When Al3CdLa2 [R-3m, #166] is calculated with PBEsol, the volume is 22.5 Å³/atom. We ran HSE06 on CoF6Mn [R-3, #148] and found that its formation energy is -2.48 eV/atom. We ran HSE06 on AcBr7Sn2 [P2_1/m, #11] and found that its computed least direct gap is 2.94 eV. When F5Mn4N [P1, #1] is calculated with r2SCAN+U, the volume is 15.5 Å³/atom. When KPtGe2 [R-3m] is calculated with r2SCAN+rVV10, the density is 6.69 g/cm³, the energy above competing phases is 38 meV/atom, the cohesive energy is 4.13 eV/atom and the states at Fermi level is 0.40 per eV per atom. When double perovskite NiO6Sr2W [I4/m, #87] is calculated with PBEsol+DMFT at 600 K, the magnetic ions' share of the states at the poorer edge of that gap is 4 %. When LiTi2Cl6 [P-1] is calculated with r2SCAN+U+rVV10, the computed least direct gap is 0.71 eV. We ran r2SCAN+rVV10 on F6PbTh [Pmn2_1, #31] and found that its formation energy is -3.80 eV/atom. We ran HSE06 on Bi2MgSr [I4/mmm, #139] and found that its computed band gap is 0.00 eV. When CoPt2S4 [Fd-3m, #227] is calculated with r²SCAN, the formation energy is -0.40 eV/atom. When AsO4Sb [C2/c, #15] is calculated with r2SCAN+D4, the computed band gap is 2.18 eV. We ran r2SCAN+U on CaMnTeO6 [P312] and found that its magnetic moment is 0.00 μB/atom. We ran HSE06 on N3Cl [Cmc21] and found that its computed band gap is 3.83 eV. We ran r2SCAN+U on CrF6MnNa [P4_2nm, #102] and found that its spin polarisation of a current along its best direction is 0.0 %, its largest altermagnetic splitting is 0.00 eV, its mean altermagnetic splitting is 0.000 eV and its lead of the best altermagnetic order over the best other is -3.4 meV per magnetic atom. We ran r2SCANh on YMgInCl6 [P312] and found that its computed least direct gap is 4.49 eV, its density is 2.68 g/cm³ and its energy above competing phases is 72 meV/atom. We ran r2SCAN+U on FeO6SbTi [R3, #146] and found that its density is 5.14 g/cm³ and its energy above competing phases is 119 meV/atom.